Crystal  Symmetry  System  Functional  Remark  Result
ZnN6  P21/c, monoclinic  ε_biax = +2% in the (001) plane  PET-MAD-S 1.6+D3(BJ) (machine-learned potential)  -  lowest ω_opt(Γ) (< 0 if imaginary) 25.54 cm-1
B2 CoTi  Pm-3m, cubic  -  AM05  doubtful: the run may have ended in a false, metastable or unconverged electronic or spin state  density of states within about 0.4 eV of the Fermi energy 1.352 states/eV per atom; maximum local spin moment 0.000 μ_B
Al2PAs  P-4m2  -1.2% uniaxial strain along [001]  optPBE-vdW  -  average volume per atom 22.2 Å³/atom
Hf4AgC2S  P-6m2  -  DFT-HSE06  -  average volume per atom 15.9 Å³/atom
Zn6CdSe7  R3m, rhombohedral  -  DFT-r2SCAN  -  ρ_calc 5.327 g/cm^3; ⟨d_NN⟩ 2.462 Å; lattice parameter along the a axis 4.045 Å; cell parameter along the c axis 69.78 Å; mean Se-site bond distance (CN = 4) 2.484 Å
Ba2SiGeO6  P21, monoclinic  -  MS0  -  calculated energy gap 4.61 eV
Pb3SrSe4  Cmmm, orthorhombic  -  DFT-PBEsol  -  lowest ω_opt(Γ) (< 0 if imaginary) 36.59 cm-1
InAl2GaAs2Sb2  Pm  +0.75% biaxial strain in the (010) plane  DFT-PBEsol  -  strain energy 1.069 meV per atom; ⟨σ_∥⟩ (tension positive) 0.809 GPa
Ga2PdLaSi  I4mm, tetragonal  -  DFT-HSE06  -  density of states within about 0.2 eV of the Fermi energy 0.243 states/eV per atom
Ga3InNAs3  Cm, monoclinic  -  HISS  -  average volume per atom 20.4 Å³/atom
SnGe2Pb2  Cm, monoclinic  -  DFT (LDA)  -  average volume per atom 29.7 Å³/atom
GaAlCdSe2Te2  C2, monoclinic  -  DFT-r2SCAN  -  electron band mass 0.19 m0
Zn3CdS4  Amm2, orthorhombic  -  DFT-r2SCAN  -  orientationally averaged electronic relative permittivity ε_r,∞ 5.473; n_avg (long-wavelength limit, mean over directions) 2.339
AuPd4Sc  F-43m, cubic  -  DFT-r2SCAN  -  density of states within about 0.2 eV of the Fermi energy 0.566 states/eV per atom
SnCoMnTi  F-43m, cubic  -  HSE12  -  calculated minimum vertical band gap 1.853 eV
MoNb  Fd-3m  on the lattice of TaNb  HSEsol  doubtful  avg. Fermi velocity v_F 7.482 10⁵ m/s